compound & case & functional & remark & result \\
\hline
oxygen vacancy with 2 incorporated hydrogen atoms near the interface of amorphous HfO$_2$ on amorphous In$_3$GaZn$_2$O$_8$ & at a depth of 0.5 Å in amorphous In$_3$GaZn$_2$O$_8$ from interface 1 & DFT (r2SCAN) & one site in one model; the glass itself may hold the carrier; the passivant doesn't stay bonded at the defect; a nearby site is lower; a lower state of another sort isn't counted; includes a wider rearrangement of the stack; the same calculation in HSE06 missed its lab check & thermodynamic transition level ε(+4/+2) relative to the valence band maximum of amorphous In$_3$GaZn$_2$O$_8$ 0.57 eV \\
V_O–N complex near the a-Al$_2$O$_3$/a-In$_3$GaZn$_2$O$_8$ interface & at a depth of 6.7 Å in amorphous In$_3$GaZn$_2$O$_8$ from interface 2 & TASK & one site in one model; a metastable level in HSE06; the glass itself may hold the carrier; the same calculation in HSE06 missed its lab check & thermodynamic transition level ε(0/-1) relative to the valence band maximum of amorphous In$_3$GaZn$_2$O$_8$ 0.66 eV \\